Calculated properties

GW (G0W0 from PBE) predicts that Ba₂SnTiO₆ (Fm3̄m) (uniaxially strained by -3% along [110]) has a computed E_g of 4.84 eV.
hybrid DFT (HSE06) predicts that Sn4PbAs2 (P1) has a cell volume per atom of 31.0 Å^3/atom.
DFT (r2SCAN) gives strontium metatantalate (P4/mmm) a bulk modulus B_0 of 218 GPa.
r2SCAN+rVV10 predicts that MgAlInGeO6 (R3) (on the lattice of MgAlInSnO6) has a hole effective mass (harmonic mean over directions) of 2.055 m0.
DFT (PBEsol) gives TiV₂NbO₈ (C222) a magnetic moment per atom of 0.24 μ_B/atom.
MACE-MPA-0 (machine-learned potential) predicts that ScHf₂Ru₉ (R3̄m) has a minimum optical phonon frequency ω_min at the Γ point (imaginary modes negative) of -74.92 1/cm.
DFT (r2SCAN) predicts that Au₃Sn (I4/mmm) has a formation energy from the elements of 0.01 eV atom⁻¹.
DFT-LDA predicts that Ba₃In₂O₅Se (P4/mmm) (remark: doubtful: the gap is so narrow that the bands may be inverted) has an average electron effective mass of 0.15 m0.
DFT (r2SCAN) predicts that Au₂SnSb (P4/mmm) (uniaxially strained by +0.8% along [110]) has a mean density of states in a window of roughly ±0.2 eV centred on E_F of 0.429 states/eV per atom, a mean Fermi velocity ⟨v_F⟩ of 11.79 10⁵ m/s, a ΔE vs. the undeformed cell of 0.782 meV per atom and a uniaxial stress σ (positive in tension) of 1.240 GPa.
DFT (PBEsol) predicts that PbBiAsSe5 (P-1) has a formation energy from the elements of -0.19 eV atom⁻¹.
SevenNet-0 (machine-learned potential) gives Al4ZrGeO10 (Amm2) a cell volume per atom of 10.8 Å^3/atom.
DFT (r2SCAN) predicts that CeIrAl₄Ga₂ (P4/mmm) (at 6 gigapascals) has a mean density of states in a window of roughly ±0.2 eV centred on E_F of 0.632 states/eV per atom.
hybrid DFT (HSE06) gives Ga₂B₆N₅P₃ (P3m1) a computed lowest direct bandgap of 1.333 eV.
hybrid DFT (HSE06) gives YFeIrSi₂ (I4̄m2) (-2% equibiaxial strain in (001)) a cell volume per atom of 15.1 Å^3/atom.
DFT (r2SCAN) gives BeZnSe₂ (Cm) an average electron effective mass of 0.19 m0.
WC gives TiFe4Al8 (I4/mmm) (at 5 GPa) a mean density of states in a window of roughly ±0.4 eV centred on E_F of 0.585 states/eV per atom, a spin polarization ratio near the Fermi energy of -13.05 % and a largest atomic spin magnetic moment of 1.232 μ_B.